Formula & Symmetry & System & Method & Remark & Result \\
\hline
CH$_3$CH$_2$I* → C$_2$H$_5$* + I* on Mo(110) precovered with 1.7 C$_6$H$_6$/nm² & - & periodic surface cell of 1.75 square nanometres & harmonic transition-state theory on rev-vdW-DF2 & this method missed its lab check on clean surfaces' barriers; further bonds break past the saddle & log10 of the forward rate constant in s⁻¹ (200 °C) 13.0; log10 of the forward rate constant in s⁻¹ (300 °C) 13.0; log10 of the forward rate constant in s⁻¹ (400 °C) 12.9; log10 of the backward rate constant in s⁻¹ (300 °C, per site at unit coverages) -4.3 \\
elemental silver & Fm-3m & In_Ag–Mn_Ag defect pair, 108-site supercell, pair separation 5.05 Å, lattice-site separation 5.03 Å, 2 common host neighbors & r2SCAN & - & magnetic moment of In 0.00 μB; magnetic moment of Mn 4.30 μB \\
SiH3(NiPr2) adsorbed on α-cristobalite SiO2(101) with 4.9 F per nm² & - & coverage 0.61 per nm², intact & rev-vdW-DF2//r2SCAN+rVV10 & not checked against measurements & adsorption energy (negative if bound) -0.40 eV \\
MFM capacitor at 0 V (ferroelectric: Pca21 Hf$_{0.5}$Zr$_{0.5}$O$_2$ (111), both electrodes: Pt (111)) & - & 6 cation planes thick, ordered alloy, fcc Pt strained to fit the film, abrupt single-domain model, polarization counted from cubic fluorite, with 1 O removed for each outermost cation at its top interface, polarized away from the top interface & RPBE on r2SCAN+rVV10 geometries & not checked against measurements; an electrode reconstructed in the reference capacitor & shift of the top interface's electron barrier from the stoichiometric interface's -0.69 eV \\
a 5-atom Fe cluster on Rh(111) & - & lowest form found, unreacted with the surface & PBEsol & the same calculation in r2SCAN+rVV10 missed its lab check; its magnetic state differs between methods & binding energy per atom against isolated adatoms (positive if bound) 0.31 eV; energy to detach one atom as an isolated adatom 0.52 eV; energy per atom relative to the bulk metal 0.65 eV; binding energy per atom against free atoms (positive if bound) 5.00 eV; energy to split into adsorbed clusters of 3 and 2 atoms 0.79 eV \\
tungsten silicide & I4/mmm & P at a vacancy trap on the Si sublattice, P coordinated by 5 W and 9 Si & r2SCAN & - & vibrational energy ħω of P in the fixed host (lowest of three modes) 38 meV; vibrational energy ħω of P in the fixed host (middle of three modes) 38 meV; vibrational energy ħω of P in the fixed host (highest of three modes) 41 meV \\
amorphous In-Ga-Zn oxide (In:Ga:Zn = 1:3:2) & - & Zn atom (bonded to 4 O; 3.43 Å from the defect) at interstitial H (charge -1; as H on metal; nearest metals Zn at 1.8 Å, In at 2.0 Å, Zn at 2.6 Å, Ga at 2.8 Å and Ga at 2.9 Å) & HSE06 on r2SCAN geometries & such values missed their lab check; a learned potential made the glass; usually not the lowest form at this charge & quadrupole coupling C_Q of ⁶⁷Zn 17.0 MHz \\
β-trisilicon tetranitride & - & $\mathrm{C_{N}}$-$\mathrm{V_{N}}$ pair, on N bonded to 3 Si at 1.73 Å on average and N bonded to 3 Si at 1.74 Å on average, magnetization 1 μB per cell at charge -1 and 0 μB per cell at charge -2, not the lowest-energy form at charge -2 & r2SCAN + one-dimensional multiphonon theory with HSE06 coupling & the pair isn't bound at some charges; from an extrapolated curve; other routes probably dominate; such values missed their lab check badly, and real capture can be far faster & direct multiphonon capture cross-section at 300 K (hole capture at charge -2) 3e-22 cm² \\